DFT results

r²SCAN predicts that RhPd2Ga8 (C2/m, no. 12) has a CIELAB lightness L* of 82, a CIELAB red-green coordinate a* of 1, a b* of 4 and a chroma in the CIE L*a*b* colour space of 4.

r²SCAN gives Sr2Rh2As2N (C2/m, no. 12) a reflectivity (450 nm) of 42 %, a reflectivity (550 nm) of 45 %, a reflectivity (633 nm) of 48 % and a reflectivity (650 nm) of 49 %.

r²SCAN with spin–orbit coupling predicts that RhPoBr (C2/m) has a spin-orbit-induced spin splitting in the valence band of 0.00 meV, an α (VB spin splitting) of 0.00 eV Å, an energy separation of the spin-split conduction bands of 0.00 meV and a coefficient α of the linear-in-k spin splitting in the conduction band of 0.00 eV Å.

r²SCAN predicts that RbAg5S3 (P-62c, no. 190) has a first-neighbor distance r(Ag–S) of 2.39 Å and a first-neighbor distance r(Rb–S) of 3.31 Å.